Calculated properties

With rev-vdW-DF2, we obtain for Mo(NH)(PF3)2 adsorbed on Mo/N-terminated β-Mo2N(001) a net charge of the adsorbed species by Bader analysis of -1.17 e, an adsorption-induced work function shift Δφ for a surface area of 1.62 nm² per adsorbate of 0.54 eV and a highest harmonic vibrational frequency of the adsorbate of 3394 cm^-1.
With DD-PBE0, we obtain for interstitial hydrogen in amorphous indium gallium zinc oxide (In:Ga:Zn = 1:2:1) (171-atom sample no. 7) (remark: a learned potential made the glass; not checked against measurements) a level depth EC − ε(+1/-1) with each charge at its own most stable site (charge -1 limited to the hydride form) of -0.08 eV and an E_CBM − ε(+1/-1), each charge state in its own ground-state site of -0.08 eV.
With r2SCAN ΔSCF on r2SCAN+rVV10 geometries, we obtain for an N atom (in Cl3H3MoN2; bonded to 2 H and N; accepting an H bond from N, donating an H bond to Cl) of the adsorbed product of the step N-MoCl4* + N2H4 → N-MoCl3(NHNH2)* + HCl (earlier: MoCl5 binds at N-H and loses Cl as HCl) on β-Si3N4(0001) (6.0 NH2/nm², 6.0 NH/nm²) (coverage 0.67 per nm²) (remark: not checked against measurements; the product may have lower forms) a chemical shift ΔEb of the nitrogen 1s binding energy relative to nitrogen bonded to 2 hydrogen atoms and to nitrogen in N2H4 vapour of -2.66 eV, a ΔBE_initial-state(N 1s) vs. N bonded to 2 H and N in N2H4(g) of -0.58 eV and a final-state contribution to the N 1s core-level shift relative to N bonded to 2 H and N in gas-phase N2H4 of -2.08 eV.
With PBEsol on HSE06 geometries, we obtain for interstitial N next to interstitial N in wurtzite GaN in P63mc (charge +1, spin 1/2, about C1 symmetry, nucleus: Ga with 4 N at 1.93 to 1.94 Å, 2.72 Å from the atom with the most spin) a CQ(⁶⁹Ga) of 15.6 MHz and a net spin within the atom's Voronoi cell of 0.008 electrons.
With scalar-relativistic MP2, we obtain for a pair of neutral B and Fe atoms in vacuum (lowest electronic state found, spin-unrestricted) (remark: unlike r2SCAN's) a number of excess majority-spin electrons at a distance of 1.4 Å of 1.
Calculations on RuAl(110) slab, initially bare, with O surface coverage of 16.0 atoms per square nanometre (1.00 nm² cell) with RPBE//r2SCAN+rVV10 (remark: a rebuilt layer, which a real surface needn't reach; r2SCAN+rVV10 missed its lab check on level shifts; r2SCAN+rVV10's magnetism here may be an artefact) yield a work function (WF) of 4.72 eV and a work function shift with respect to the unmodified surface of 0.14 eV.
Calculations on the transition state (TS) of MoO2Br2(g) + cyclo[OSiH2OSiH2](g) → MoO2(OSiH2OSiH2Br)Br(g) (singlet path; second reactant: a molecular model of a siloxane ring of two Si; surface modeled: silica) with ωB97X-D3(BJ) yield an absolute value of the imaginary frequency of 125 cm^-1 and a sum of Hirshfeld atomic charges Σq over the fragment from reactant 1 of 0.10 e.
With ωB97M(2)//PBE0-D3(BJ), we obtain for the gas-phase reaction Se(nPr)2 → SeH(nPr) + propene (remark: not checked against measurements) a reaction enthalpy ΔHr at T = 298 K of 85.4 kJ/mol.
With r2SCAN-D4/SMD//B3LYP-D4, we obtain for Si–N bond cleavage by HF together with H3O⁺ in the silicon nitride cluster model SiF3-NHSiH3 in aqueous solution (3 further explicit waters, etchant at 1 mol/L, its parts already together, associative path) (remark: this method missed its lab check; a structure keeps a stray imaginary mode) a ΔGPC relative to isolated reactants (T = 25 °C) of -66.0 kJ/mol.
Calculations on SiHF3* dissociation to SiHF2* + F* on Si-terminated PtSi(011) (cell axes ordered b < a < c) with rev-vdW-DF2 yield a transition-state Si–F bond length for the bond being broken of 1.80 Å, an imaginary frequency of the transition state (magnitude, rigid slab) of 149 cm^-1, a Bader charge on the adsorbate in the transition state (net) of -0.30 e and a zero-point vibrational energy correction to the forward reaction barrier of -0.05 eV.
Calculations on surface-bound cyclo[CH2CH2CH2CH2CH2CH] on Si-terminated TiSi2(111) in the C54 structure with rev-vdW-DF2 yield a nearest surface Si distance from adsorbate C of 1.93 Å and a length of the longest C-C bond within the adsorbed species of 1.54 Å.
Calculations on a pair of neutral O and Mg atoms in vacuum (lowest electronic state found, spin-unrestricted) with scalar-relativistic r2SCAN yield a ⟨S²⟩ at 0.3 Å of 0.00, a ⟨S²⟩ at 0.35 Å of 0.00, a ⟨S²⟩ at 0.4 Å of 0.00, a ⟨S²⟩ at 0.45 Å of 0.00, a ⟨S²⟩ at 0.5 Å of 0.00 and a ⟨S²⟩ at 0.6 Å of 0.00.
Calculations on Mo on Ga's site in zinc-blende GaSb in F-43m with r2SCAN+rVV10 yield a distance between Mo and its nearest neighbor Sb in the +1 charge state of 2.68 Å, a Mo displacement from the ideal lattice site, charge state +1 of 0.16 Å, a distance between Mo and its nearest neighbor Sb in the 0 charge state of 2.68 Å and a Mo displacement from the ideal lattice site, charge state 0 of 0.04 Å.
With HSE06, we obtain for w-ZnO with 8.33% Se on the anion sublattice (stress-free, Zn48O44Se4 cell, single domain) (remark: not checked against measurements) a 33 component of the piezoelectric stress tensor e of 1.11 C/m2, a 31 component of the piezoelectric stress tensor e of -0.49 C/m2, a 15 component of the piezoelectric stress tensor e of -0.40 C/m2 and an e31,eff of a substrate-clamped thin film of -0.99 C/m2.
Calculations on the Al adatom on RhAl(110) (CsCl prototype, Al/Rh termination) (ideal cut) with RPBE (remark: not checked against measurements) yield an E_f,eff (300 °C, stoichiometric bulk reference) of 0.79 eV.
With HSE06, we obtain for the Fe_i defect in 4H-carborundum (remark: a lower state may be missing; less sure for a partly filled d or f shell; the host's gap may be too narrow; this method missed its lab check) a (+/2+) defect level above the top of the valence band of 0.92 eV, a (+/2+) defect level below the bottom of the conduction band of 2.22 eV, a (0/+) defect level above the top of the valence band of 2.05 eV, a (0/+) defect level below the bottom of the conduction band of 1.08 eV, a (−/0) defect level above the top of the valence band of 2.57 eV and a (−/0) defect level below the bottom of the conduction band of 0.57 eV.
Calculations on gas-phase dissociative attachment (e + NH2F → H + NHF⁻, anion made up of weakly associated fragments) with ωB97M-V//ωB97X-D3(BJ) (remark: not checked against measurements) yield a reaction threshold energy from thermochemistry at 0 K of 2.62 eV.
With RPBE//rev-vdW-DF2, we obtain for AlI2* on Al-terminated Al3Ta(110) (remark: the same calculation in rev-vdW-DF2 missed its lab check) a formation energy with Al(s), HI(g) and H2(g) as reference states of -2.66 eV.
Calculations on L12 lanthanum tristannide in Pm-3m ((001) top surface, current along [100], single crystal with fully diffuse surfaces) with r2SCAN + a Boltzmann size-effect model (remark: not checked against measurements; its bulk resistivity comes from a calculation that missed its lab check; the lattice has imaginary phonons at 295 K in one or more functionals) yield a square-wire resistivity at 295 K and 5 nm linewidth of 47.1 micro-ohm cm, a square-wire resistivity at 295 K and 10 nm linewidth of 36.6 micro-ohm cm and a square-wire resistivity at 295 K and 20 nm linewidth of 31.4 micro-ohm cm.
Calculations on vacancy-assisted Cu migration in hexagonal tantalum mononitride in P-6m2 (on N's site, paired with a vacancy of N) with r²SCAN yield a Bader charge on Cu at the saddle point of -1.02 e, a Cu magnetic moment at the saddle point of 0.11 μB, a relaxation volume ΔV_rel at the transition state of 12.3 Å^3, a minimum Cu-Ta distance at the transition state of 2.28 Å and a minimum Cu-N distance at the transition state of 2.95 Å.
Calculations on aqueous Ge-O scission with F⁻ as the etching species (Ge(OH)F2-OGe(OH)3 cluster for GeO2) (3 further explicit waters, etchant at 1 mol/L, an alternative to the lowest path found, associative path) with ωB97M-V/C-PCM//B3LYP-D4 (remark: this method missed its lab check) yield a Gibbs free energy barrier at 25 °C (largest rise from the reactants or any preceding minimum) of 32.5 kJ/mol.
Calculations on an In atom (with a share of the trapped electrons; neighbours O at 2.17, 2.21 and 2.27 Å; nearest metal In at 2.89 Å; 3.73 Å from the defect) at interstitial H (charge -1; as a hydroxyl; nearest metals Zn at 2.4 Å, Zn at 2.4 Å, Ga at 2.5 Å, Zn at 2.6 Å and Ga at 2.8 Å) in a-In–Ga–Zn–O with cation ratio In:Ga:Zn = 4:2:3 with HSE06 on r2SCAN geometries (remark: such values missed their lab check, which had only other elements; a learned potential made the glass; it may ionize in a larger cell; metals trap two of the electrons, and in HSE06 such forms are almost never as stable as charge +1) yield a ¹¹⁵In C_Q of 321 MHz and a quadrupolar asymmetry of 0.60.
With PBE0-D3(BJ)//ωB97X-D3(BJ), we obtain for the gas-phase dissociative electron attachment e⁻ + SiMeI → SiMe + I⁻ (remark: not checked against measurements) a reaction threshold energy from thermochemistry at 0 K of 0.14 eV.
Calculations on H_i–Mg_Si in α-quartz silicon dioxide (charge 0, spin 1/2, about C1 symmetry, nucleus: Si with 4 O at 1.61 to 1.62 Å, 3.81 Å from the atom with the most spin) with PBEsol on HSE06 geometries (remark: the isotropic part lacks core polarization) yield an isotropic HFCC of ²⁹Si of 17.0 MHz and an axial component b of the ²⁹Si hyperfine tensor (A∥ = a + 2b) of -0.88 MHz.
With transition-state theory on HSE06-D3(BJ)//r2SCAN+rVV10, we obtain for the reaction Ru(dmpd)2 → Ru(dmpd)* + dmpd* (Ru(dmpd)2 = bis(2,4-dimethylpentadienyl)ruthenium) on amorphous MoO3 with 4.1 OH per nm² (a model of molybdenum's native oxide) (1.46 nm² cell, gas at 10 Pa) (remark: r2SCAN+rVV10 missed its lab check on sticking probabilities; a structure isn't fully relaxed; from a constrained structure, not a true saddle; includes a surface proton's move; its electronic state is in doubt; one patch of a glass that a learned potential made; with estimated vibrations) a log k (base 10, k in s⁻¹) for the surface reaction from the adsorbed state at 250 °C of -10.0.
Calculations on the aqueous cleavage of the Si-C bond of Si(CH2SiH3)2F-CH2SiH3 (a cluster model of SiC or SiCO) by water (3 further explicit waters, in pure water, associative path) with ωB97M-V/C-PCM//B3LYP-D4 (remark: this method missed its lab check) yield a Gibbs free energy barrier at 25 °C (largest rise from the reactants or any preceding minimum) of 191.0 kJ/mol and a base-10 logarithm of the per-bond Eyring rate (s⁻¹) in neat water at 25 °C of -20.7.
Calculations on an ordered monolayer of the carboxylic acid C13H26O2 (R-COOH → RCOO* + ½ H2, R = dodecyl) on bare Ag(111) surface with BEEF-vdW on rev-vdW-DF2 geometries (remark: not checked against measurements; a small difference, which magnifies errors) yield a ΔE_rxn per additional molecule for a coverage change from 3.97 to 4.63 nm⁻² (exothermic if negative) of 0.0 eV and a ΔE_rxn per additional molecule for a coverage change from 4.63 to 5.56 nm⁻² (exothermic if negative) of 0.3 eV.
Calculations on the In_Hf defect in tetragonal hafnium dioxide with r2SCAN with HSE06 band edges (remark: the host's gap may be too narrow; the carriers probably lie mostly on the host's atoms; this method missed its lab check) yield a (3−/−) defect level above the top of the valence band of 5.30 eV and a (3−/−) defect level below the bottom of the conduction band of 1.06 eV.
Calculations on an O atom (bonded to 1 In and 2 Zn; to 2 In and 2 Zn without the defect; 2.83 Å from the defect) at an O vacancy (charge +2; the missing O was bonded to 4 Zn; nearest metals Zn at 2.4 Å, Zn at 2.5 Å, Zn at 2.6 Å, Zn at 2.6 Å and Zn at 3.3 Å) in a-InZnO (In:Zn = 1:3) with r²SCAN (remark: such values missed their lab check; a learned potential made the glass; includes a lasting rearrangement of the glass) yield an oxygen-17 quadrupolar coupling C_Q of 3.53 MHz and a quadrupolar asymmetry of 0.46.
With r2SCAN+rVV10, we obtain for the reaction Si-N + CH3OH → Si-OCH3 + H-N of one molecule with one Si-N bond in hydrogenated amorphous silicon carbonitride (SiCN:H) with 39% H (modelled as Si36N22C28H54) (at one 1.75 Å bond picked for a low transition state, with the attacked Si bonded to 1 H and 3 N, and the leaving N to 3 Si at angles of 113° and 122° to the bond) (remark: the glass is a bond-switching model) a ZPE(pre-reaction complex) − ZPE(free molecule) − ZPE(empty glass) of 0.02 eV and a ΔZPE of reaction (vs. free molecule + bare glass) of 0.06 eV.
Calculations on the gas-phase reaction SiH3(iPr) → SiH3 + iPr with ωB97M-V//PBE0-D3(BJ) yield a bond dissociation enthalpy at 298 K of 342.9 kJ/mol, a reaction Gibbs energy, ΔrG, at T = 298 K and p = 1 bar of 290 kJ/mol, a reaction Gibbs energy, ΔrG, at T = 500 K and p = 1 bar of 255 kJ/mol and a reaction Gibbs energy, ΔrG, at T = 700 K and p = 1 bar of 220 kJ/mol.
Calculations on zinc blende GaN with Zn on 18.8% of the cation sites and compensating vacancies on 6.25% of the N sites (stress-free, one quasi-random Ga39Zn9N45 cell) with HSE06 on r2SCAN+rVV10 geometries (remark: not checked against measurements) yield an energy relative to the wurtzite phase of 39.9 meV per formula unit.